{"compound": "Cs1 Lu1 Mg1 Se3", "space_group": "Cmcm, no. 63", "method": "r²SCAN+rVV10", "net magnetic moment [μB per atom]": 0.00}
{"compound": "YRhP", "space_group": "P213", "method": "DFT (r2SCAN)", "net magnetic moment [μB per atom]": 0.00}
{"compound": "Ga9 H1 Zr3", "space_group": "P3̄m1, no. 164", "method": "DFT (r2SCAN)", "net magnetic moment [μB per atom]": 0.00}
{"compound": "cesium titanium iodide (Cs₂TiI₆)", "space_group": "Fm3̄m, no. 225", "method": "r²SCAN+rVV10", "net magnetic moment [μB per atom]": 0.00}
{"compound": "Cs1 La1 S2", "space_group": "R3̄m, no. 166", "method": "r²SCAN+rVV10", "net magnetic moment [μB per atom]": 0.00}
{"compound": "VRh3", "space_group": "Pm-3m", "method": "r²SCAN+rVV10", "net magnetic moment [μB per atom]": 0.00}
{"compound": "antifluorite sodium oxide", "method": "DFT-PBEsol", "net magnetic moment [μB per atom]": 0.00}
{"compound": "AuCd-type MoPt", "method": "DFT-PBE", "net magnetic moment [μB per atom]": 0.00}
{"compound": "scandium oxysulfide (Sc₂O₂S)", "space_group": "P3̄m1, no. 164", "method": "r²SCAN+rVV10", "net magnetic moment [μB per atom]": 0.00}
{"compound": "Ac1 Si1 Zn1", "space_group": "I4₁md, no. 109", "method": "DFT (r2SCAN)", "net magnetic moment [μB per atom]": 0.13}
{"compound": "Se7 Sn4 Sr3", "space_group": "Imm2, no. 44", "method": "r²SCAN+rVV10", "net magnetic moment [μB per atom]": 0.00}
{"compound": "RbBaBiF6", "space_group": "P-6", "method": "DFT (r2SCAN)", "net magnetic moment [μB per atom]": 0.00}